DFT results

Crystal & Space group & System & Functional & Remark & Result \\
\hline
Si3N4 on the polar planes of GaN & - & N atom (bonded to 2 Si at 1.77 to 1.80 Å and 1 Ga at 1.99 Å; 2.7 Å from the defect's centre; 1.3 Å into the amorphous Si3N4 from the interface at the Ga face (0001) of GaN) at an N vacancy (charge +1; 1.5 Å into the amorphous Si3N4 from the interface at the Ga face (0001) of GaN) in a stack & HSE06 ΔSCF & atoms' shifts narrowly missed their lab check; one small model of the interface; a bond of the stack has broken & defect-induced shift in the N 1s binding energy of the same atom -1.35 eV \\
gaseous AlH(iPr) & - & name: hydrido(isopropyl)aluminium & CCSD(T)//ωB97X-D3(BJ) & not checked against measurements & vertical ionisation energy (VIE) 7.12 eV; EA_vert 0.76 eV; electron affinity (adiabatic) 1.12 eV; vertical electron detachment energy of the anion 1.35 eV \\
the reaction Al(CH3CH(CH2)CH3)* → Al* + CH3CH(CH2)CH3* on Al/Sc-terminated Al3Sc(111) precovered with 13.8 Al per nm² & - & 1.16 nm² cell & r2SCAN+rVV10//rev-vdW-DF2 & this method puts whole depositions too far uphill & ΔE_rxn (species adsorbed separately) 0.47 eV \\
the reaction Ru(C6H6)(chd)* → Ru(chd)* + C6H6* on Ru(0001) precovered with 10.1 H per nm² & - & 1.59 nm² cell, chd: 1,3-cyclohexadiene & harmonic transition-state theory on optB88-vdW//rev-vdW-DF2 & the same calculation in rev-vdW-DF2 missed its lab check on clean surfaces' barriers; the search may have missed a lower arrangement of the layer; the path may rise further; any barrier to entering the layer is left out; only an estimate, as no saddle converged; may be too fast, as any rise to the separated fragments isn't counted & log10 γ (reaction probability per gas-phase collision with the surface, no blocking by the layer, 300 °C) -0.2 \\
cubic RuSi (ruthenium monosilicide) & Pm-3m & hydrogen in an interstitial position, H absorbed from H2 gas into its preferred site, coordinated to 2 Ru and 2 Si & RPBE on rescaled r2SCAN geometries & not checked against measurements & energy of solution ΔE_sol (ZPE not included) 1.85 eV; impurity solution energy after r2SCAN zero-point correction 1.94 eV \\
a-InGaO (In:Ga = 1:5) & - & O atom (of a hydroxyl; neighbours Ga at 1.91 Å (which has 4 O), Ga at 1.97 Å (5 O); H at 0.999 Å; 1.0 Å from the defect) at interstitial H (charge +1; as a hydroxyl; nearest metals Ga at 2.3 Å, Ga at 2.4 Å, Ga at 2.5 Å, In at 3.1 Å and In at 3.2 Å) & HSE06 ΔSCF on r2SCAN geometries & a learned potential made the glass; without the cell's charged background, about 0.2 eV higher per unit of positive charge & O 1s core-level shift (CLS) from the mean O binding energy in the pristine film 1.61 eV \\
amorphous indium gallium zinc oxide with an atomic ratio of In:Ga:Zn = 1:3:2 & - & O atom (bonded to 2 Ga and 2 Zn at 1.89 to 2.19 Å), melt-quench model no. 5, without defects & DFT (r2SCAN) & such values missed their lab check; a learned potential made the glass; the sign means little, as η is near 1 & ¹⁷O quadrupole coupling constant (C_Q) -1.63 MHz; asymmetry parameter of the nuclear quadrupole interaction 0.95 \\
interstitially dissolved C at the (110) twin boundary in NiSi of MnP type & - & one impurity atom per 0.68 nm² & RPBE & not checked against measurements & interstitial segregation energy from bulk NiSi at the lowest-energy segregation site (negative if exothermic) -0.67 eV \\
AlP & F-43m & 30° Shockley partial, Burgers vector 1/6⟨112⟩, line along ⟨110⟩, glide plane (111), core structure: glide set, with its core atoms paired along the line, dipole array with cores 19 Å apart & HSE06 on r2SCAN geometries & this method missed its lab check & highest occupied level relative to the bulk VBM, over both cores (bulk band gap 2.28 eV) 1.08 eV; lowest unoccupied level relative to the bulk VBM (over both cores, bulk band gap 2.28 eV) 2.33 eV \\
amorphous Ta2O5 & - & one H2 molecule, at one cell's lowest site, centred 3.15 Å from the nearest atom of the undisturbed glass, closest contact H to O 2.85 Å & r2SCAN on r2SCAN+rVV10 geometries & not checked against measurements; a learned potential made the glass & binding energy of the dissolved species in the host (free gas as zero, negative if bound) -0.06 eV \\
glassy InGaZnO4 & - & O atom (bonded to 1 In, 1 Ga and 1 Zn; to 1 In, 1 Ga and 2 Zn without the defect; 3.11 Å from the defect) at interstitial H (charge -1; as a hydroxyl; nearest metals Zn at 2.2 Å, Zn at 2.4 Å, In at 2.8 Å, Ga at 2.9 Å and Zn at 3.1 Å) & LAK on r2SCAN geometries & such values missed their lab check; a learned potential made the glass; metals trap two of the electrons, and in HSE06 such forms are almost never as stable as charge +1; includes a lasting rearrangement of the glass & ¹⁷O quadrupole coupling constant (C_Q) 4.62 MHz \\
cleavage of the Si–O bond by aqueous H2PO4⁻ in the Si(OSiH3)2F-OSiH3 cluster model of SiO2 & - & plus 3 explicit H2O, etchant conc. 1 M, proceeding associatively & ωB97M-V/SMD//B3LYP-D4 & this method missed its lab check; in ωB97M-V/SMD it lies below a neighboring minimum, so is no barrier from that side & ΔG_TS1 relative to the sum of the isolated reactants (Si–O bond making, T = 25 °C) 30.7 kJ mol⁻¹ \\
CH3C(CH2)CH3(a) → CH3C(CH2)CH2(a) + H(a) on the Mo(321) facet & - & - & rev-vdW-DF2 & - & transition-state C–H bond length for the bond being broken 1.47 Å; magnitude of the imaginary vibrational wavenumber at the saddle point, slab kept rigid 877 1/cm; q_Bader(ads) at the TS -0.68 e; E_ZPE(TS) − E_ZPE(IS) -0.13 eV \\
clean copper (111) surface & - & tetrakis(dimethylamido)hafnium adsorbed on a full inhibitor layer of HCOOH (bound by HCOOH → CHO2* + ½ H2; 6.7 per nm²), less one molecule per cell,, lateral cell area: 1.48 nm² & transition-state theory on r2SCAN+rVV10 & not checked against measurements; the inhibitors move aside, over an unknown barrier; with estimated vibrations & Arrhenius parameter E_a of molecular desorption at 250 °C 1.33 eV; log10 of the prefactor of molecular desorption in s⁻¹ at 250 °C 22.3; log10 of the rate constant for non-dissociative desorption in s⁻¹ at 150 °C 6.5; log10 of the rate constant for non-dissociative desorption in s⁻¹ at 250 °C 9.5; log10 of the rate constant for non-dissociative desorption in s⁻¹ at 350 °C 11.6 \\
isolated neutral As–I atom pair & - & lowest-energy electronic solution found, classical scattering integral over the repulsive part of the pair potential, I impact on As at rest, energy as E_lab & scalar-relativistic r2SCAN & not checked against measurements & cross-section for nuclear stopping at an energy of 269 eV 634 eV Å²; cross-section for nuclear stopping at an energy of 808 eV 1180 eV Å²; cross-section for nuclear stopping at an energy of 2694 eV 2180 eV Å²; cross-section for nuclear stopping at an energy of 8081 eV 3410 eV Å² \\
w-Al0.67Sc0.33N:(Si,C) with Si substituting 8.33% of cations and C substituting 8.33% of anions & - & stress-free, Al28Sc16Si4C4N44 SQS supercell, one configuration, monodomain & DFT (r2SCAN) & the same calculation in r2SCAN+rVV10 missed its lab check & piezoelectric modulus d33 21.8 pm/V; piezoelectric modulus d31 -7.7 pm/V; piezoelectric modulus d15 -1.9 pm/V; clamped-film piezoelectric coefficient d33,f along c 12.59 pm/V \\